Computed values

Calculations on monoclinic Mo3ReS4Se4 (Pm) (+2.4% biaxial strain parallel to (001)) with PBE+D3(BJ) yield a V/N of 19 Å^3/atom.